Computed values

[DFT (r2SCAN)] F_O defect in amorphous Ga₂O₃, q = +1, fluoride, d(F–Ga) = 1.94 Å, 2.10 Å (remark: a learned potential made the glass): highest harmonic vibrational frequency of the defect atoms (host fixed) = 387 1/cm, Bader charge of that F = -0.80 e
[hybrid DFT (HSE06)] α-stannous oxide, La_Sn: shortest La–O bond length, q = +1 = 2.33 angstrom, lanthanum displacement from the lattice site in the +1 charge state = 0.08 angstrom
[RPBE] molybdenum adatom on silver (111), unreacted with the surface (remark: the same calculation in r2SCAN+rVV10 missed its lab check): energy released on adsorbing a free atom from vacuum (positive if exothermic) = 1.44 eV
[DFT-PBEsol] wurtzite GaN with In on 33.3% of the cation sites, (0001) film at 0% biaxial strain, one quasi-random Ga32In16N48 cell (remark: not checked against measurements): kt^2 = 2.3 %
[r2SCAN+rVV10] ZrO₂:La (Pca2₁, 12.5% cation-site substitution, 3.12% of O sites vacant for charge balance), (001) film, in-plane biaxial strain 0%, a single quasi-random Zr₂₈La₄O₆₂ configuration (remark: the polar phase is strongly distorted): unit-cell volume per cation site = 35.21 Å^3, average polar distortion amplitude per anion, measured from the fluorite positions = 0.178 angstrom, average in-plane stress (positive = tensile, negative = compressive) = 0.0 GPa
[r2SCAN+rVV10] unsupported (101̄0) nanosheet of 8 cation layers taken from the wurtzite polymorph of GaN (P6_3mc), before adsorption (remark: not checked against measurements): surface formation energy (mean of both faces) = 2.10 J/m², total energy with respect to the bulk wurtzite structure (space group P63mc) = 270.1 meV per cation, abs(E_vac(top face) − E_vac(bottom face)) = 0.00 eV
[ωB97M-V//r2SCAN+rVV10] OH/4H-SiC(0001) (one OH on every first-layer Si), reaction O-H* + HfCl4 → O-HfCl3* + HCl, 0.98 nm² of surface per supercell (remark: not checked against measurements; on the hexagonally stacked one of this polytype's two terraces): energy change of reaction from isolated reactants to adsorbed products = -1.57 eV, reaction energy from the separated reactants to the separated products = -1.20 eV, desorption energy of the gaseous by-product = 0.37 eV
[HSE06 on r2SCAN+rVV10 geometries] Sr₃Hf₂O₇ member of the Ruddlesden-Popper homologous series, (001) film at +2% biaxial strain, space group Cmc21 (remark: not checked against measurements): computed band gap = 5.54 eV
[LAK on r2SCAN geometries] amorphous InGaO_x (In/Ga = 1/2), Ga atom (bonded to 4 O; 3.04 Å from the defect) at an O vacancy holding two H (charge +2; as one H on metal and a hydroxyl; the missing O was bonded to 4 Ga; nearest metals Ga at 1.8 Å, Ga at 2.0 Å, Ga at 2.2 Å, Ga at 2.2 Å and Ga at 3.3 Å) (remark: such values missed their lab check; a learned potential made the glass): gallium-71 quadrupolar coupling C_Q = 11.6 MHz
[PBEsol + Boltzmann transport with a constant relaxation time] cubic silicon diphosphide, geometry optimized at the r²SCAN level (remark: the same calculation in r2SCAN missed its lab check on Hall coefficients for a constant mean free path; the mean Hall coefficient's sign depends on the scattering that is assumed): ordinary Hall coefficient for ωcτ ≪ 1 at 295 K (RH < 0 for electrons) = -3.79 ×10⁻¹⁰ m³/C
[HISS] oxygen vacancy near the interface between nitrided SiO₂ and the polar faces of 4H-SiC, nitrided SiO₂/4H-SiC(0001̄) interface 2 (C face), 5.4 Å into the a-SiO₂, site coordinated by 2 Si (remark: one site in one model; a lower state of another sort isn't counted; not converged with the cell's size; the same calculation in HSE06 missed its lab check): U_eff (q = +1) = -0.29 eV
[r2SCAN + Boltzmann transport with a constant mean free path] Ca2MgPt2 (space group Immm), r2SCAN structure, axes a < b < c (remark: this method missed its lab check; the bands' parts of the mean Hall coefficient nearly cancel, so unequal scattering could change even its sign): single-band carrier concentration at 295 K from the absolute value of the mean RH = 11.2 ×10²² cm⁻³, Hall mobility at 295 K divided by the mean free path in nm = 0.378 cm2/V·s
[ωB97M-V//ωB97X-D3(BJ)] fragmentation of a free GaCl molecule into Ga⁺ + Cl⁻ by inelastic electron scattering (remark: not checked against measurements): 0 K thermochemical threshold energy = 7.08 eV
[r2SCAN+rVV10] amorphous HfO2 with 6.7 OH per nm², reaction PH3 → PH2* + H*, 1.19 nm² cell (remark: one patch of a glass that a learned potential made; other bonds change too): dTS(P–O) of the bond formed in the reaction = 1.83 angstrom, dTS(H–Hf) of the bond formed in the reaction = 2.14 angstrom, dTS(P–H) of the bond cleaved in the reaction = 1.57 angstrom, lower limit of the transition-state imaginary frequency = 355 1/cm
[RPBE ΔSCF on r2SCAN+rVV10 geometries] Ru(0001), with a quarter layer of O in hcp hollows (2×2), surface Ru atom (bonded to 9 Ru, and to 2 C of the adsorbate; 1.0 Å below the adsorbate-free surface's top heavy atom) beside intact adsorbed 1,3-dimethylimidazol-2-ylidene, coverage 0.99 per nm² (remark: its lab check passed, but had no case like this; a bond of the surface opens): Ru 3d5/2 core-level binding energy relative to EF (calibrated against one experimental peak) = 279.91 eV, XPS chemical shift of Ru 3d5/2 from the substrate component = -0.09 eV
[DFT (r2SCAN)] amorphous InGaO_x (In/Ga = 3/1), O atom (bonded to 1 In and 2 Ga; 3.61 Å from the defect) at interstitial H (charge +1; as a hydroxyl; nearest metals In at 2.5 Å, In at 2.7 Å, In at 2.7 Å, In at 2.9 Å and In at 3.0 Å) (remark: such values missed their lab check; a learned potential made the glass; includes a lasting rearrangement of the glass): ¹⁷O quadrupolar coupling constant C_Q = -4.94 MHz, quadrupole asymmetry parameter η = 0.38